Simulation summary

## RaCeCuS3 (Cmcm)
r2SCAN+rVV10 results
formation energy: -1.9 eV per atom

## Co1 Fe2 Sc6 (Immm)
r²SCAN results
formation energy: 0.0 eV per atom

## Cr3Si-type Nb$_3$Os
r²SCAN results
formation energy: -0.3 eV per atom

## Ag1 Ba1 Ga6 (P4/mmm)
r²SCAN results
formation energy: -0.3 eV per atom

## Mg3Rh4Ge (P4/mmm)
r²SCAN results
formation energy: -0.6 eV per atom

## Mg4 Sc1 (I4/m)
r²SCAN results
formation energy: 0.0 eV per atom

## Ca1 Ga6 Ir1 (P4/mmm)
r²SCAN results
formation energy: -0.4 eV per atom

## C$_{11}$H$_8$N$_2$ (P$\bar{1}$)
r2SCAN+rVV10 results
formation energy: 0.1 eV per atom

## O19 P2 W5 (P2$_1$/c)
r2SCAN+U results
formation energy: -2.3 eV per atom

## Al4 Au3 La2 Si2 (Cmmm)
r²SCAN results
formation energy: -0.8 eV per atom

## Zr3Pd2Al4 (C2/m)
r²SCAN results
formation energy: -0.7 eV per atom

## Ag3 Cl8 Pd1 (R$\bar{3}$m)
r2SCAN+rVV10 results
formation energy: -0.6 eV per atom

## B2 O12 Rb3 Ta3 (P$\bar{6}$2m)
r²SCAN results
formation energy: -2.9 eV per atom

## Cl6 Co2 Rb1 (C2/c)
r2SCAN+U+rVV10 results
formation energy: -1.1 eV per atom

## Zr5CP3 (P63/mcm)
r²SCAN results
formation energy: -1.3 eV per atom

## Ba3 Fe2 Gd1 O9 (P3m1)
r2SCAN+U results
formation energy: -2.5 eV per atom

## Pa7Te (Fm-3m)
r²SCAN results
formation energy: -0.2 eV per atom

## Pd1 Pt1 Y1 Zn1 (R3m)
r²SCAN results
formation energy: -0.9 eV per atom

## La2PS (P4/mmm)
r2SCAN+rVV10 results
formation energy: -2.2 eV per atom

## Al3 Ni1 Pd1 Pt1 Zr3 (P$\bar{6}$)
r²SCAN results
formation energy: -0.9 eV per atom

## La4SiAsS2 (P2/m)
r2SCAN+rVV10 results
formation energy: -1.9 eV per atom

## Ag1 Au5 Ga1 (P4/mmm)
r²SCAN results
formation energy: -0.1 eV per atom

## YScPd (Pnma)
r²SCAN results
formation energy: -0.7 eV per atom

## F6 Li1 Mg1 Pd1 (P4$_2$nm)
r²SCAN results
formation energy: -2.6 eV per atom